DFT results

L12 Pd3Lu was studied in DFT-r2SCAN, where its single-crystal elastic constant C44 equals 79.03 GPa, its VRH Poisson's ratio equals 0.319, its polycrystalline longitudinal sound velocity equals 4.288 km s⁻¹, its transverse elastic wave velocity in the polycrystal equals 2.210 km s⁻¹ and its θD from the mean sound velocity equals 288.2 K. CoMoSi (F-43m) was studied in PET-OMat-S (machine-learned potential), where its E_f equals -0.2 eV/atom. Within SevenNet-l3i5 (machine-learned potential), Ba2SrF6 (P-3m1) is found to have an E_f of -3.9 eV/atom. TiMg2GeO6 (R3) (uniaxial [0001] strain of -0.8%) was studied in MACE-MPA-0 (machine-learned potential), where its elastic strain energy equals 0.480 meV per atom and its stress along the uniaxial loading direction (positive for tension) equals -1.857 GPa. Within DFT (LDA), zinc-blende GaBi (F-43m) (at 4 GPa) (remark: without LO-TO splitting) is found to have a highest Γ-point phonon frequency of 208 cm^-1. Pd2Pt (Immm) was studied in EAM (force field), where its V/N equals 15 Å³/atom. In2AlAs3 (P3m1) was studied in vdW-DF2, where its calculated band gap equals 0.0 eV. MgSiO3 (R3c) (+1.2% biaxial strain in the (0001) plane) was studied in DFT-PBE, where its effective mass of electrons equals 0.42 m₀. Within DFT-PBE, rhombohedral BiFeO3 (R3c) (at 4.5 GPa) is found to have a relative volume variation of -4.136 %. Within DFT-PBEsol, Si (C2/m) is found to have a shortest center-to-vertex distance in the Si coordination polyhedron of 2.316 Å and a maximum distance from Si to its first-shell neighbors of 2.407 Å. Within DFT-PBE, ordered Sn0.125Si0.875 (P-43m) (lattice parameters set to GeSi7 values) is found to have a mean nearest-neighbour (NN) spacing of 2.368 Å and a mean bond length between the Sn site and its 4 nearest neighbours of 2.503 Å. La2Ag4ZnGa (R-3m) was studied in PET-OMAD-S (machine-learned potential), where its V/N equals 22 Å³/atom.